First-principles data

Q: What does HSE06 (relaxed in HSE06) give for O at an interstitial site in amorphous In-Ga oxide (In:Ga = 1:5 at. ratio) (site average) (remark: a learned potential made the glass; not checked against measurements, and a related check on crystals missed)?
A: The effective correlation energy U is -0.79 eV.

Task: estimate the HISS result for V_O near the a-SiO2/a-InGaZnO4 interface (z = 4.3 Å into a-InGaZnO4 (z = 0 at interface 2), bonding neighbors: 4 Zn) (remark: one site in one model; a nearby site is lower; a lower state of another sort isn't counted; includes a wider rearrangement of the stack; not converged with the cell's size; a lower structure may be missing; the same calculation in HSE06 missed its lab check).
Answer: effective correlation energy U (charge +1) -0.71 eV

Task: estimate the HSE06 (relaxed in HSE06) result for N_O in amorphous In-Ga-Zn-O (In:Ga:Zn = 3:1:1) (in place of an O atom that had three In nearest neighbors at 2.03, 2.06 and 2.09 Å) (remark: a learned potential made the glass; not checked against measurements, and a related check on crystals missed; one site in one model).
Answer: effective correlation energy U -0.15 eV

Task: estimate the HISS result for amorphous In-Ga-O (In:Ga = 3:1) containing one interstitial O2 molecule (site: beside a void, form at q = 0: triplet O2, metal bonds: none on either O) (remark: a learned potential made the glass; not checked against measurements, and a related check on crystals missed; one site in one model).
Answer: effective correlation energy U 0.08 eV

Task: estimate the r²SCAN result for interstitial O in amorphous InGaZnO4 (cooled at 3 K/ps) (at a site where it rests at charge 0 as a peroxide ion, with O bonded to Ga at 1.92 Å, In at 2.22 Å, and O bonded to Ga at 1.94 Å, In at 2.14 Å) (remark: a learned potential made the glass; not checked against measurements, and a related check on crystals missed; a single hole may be bound too weakly; one site in one model).
Answer: effective correlation energy U -0.29 eV

Q: What does HSE give for a threefold-coordinated Si atom (O_3≡Si•) near the interface of SiO2 on Si(111) (model 2) (1.2 Å deep in a-SiO2, measured from interface 1) (remark: one site in one model; a nearby site is lower; a lower state of another sort isn't counted; this method missed its lab check)?
A: The effective correlation energy U (charge 0) is 1.29 eV.

Task: estimate the HSE result for an O vacancy near the interface of amorphous Al2O3 on amorphous InGaZn4O7 (3.9 Å into the amorphous Al2O3 from interface 2, at a site bonded to 4 Al) (remark: one site in one model; a nearby site is lower; a lower state of another sort isn't counted; a lower structure may be missing; this method missed its lab check).
Answer: effective correlation energy U (charge +1) -0.65 eV

Q: What does DD-PBE0 give for O-site N in amorphous Ga-Zn mixed oxide ([Ga]:[Zn] = 2:1) (O site originally coordinated by two Ga at 1.82 and 1.84 Å and one Zn at 1.95 Å) (remark: a learned potential made the glass; not checked against measurements, and a related check on crystals missed; a single hole may be bound too weakly; one site in one model)?
A: The effective correlation energy U is 0.57 eV.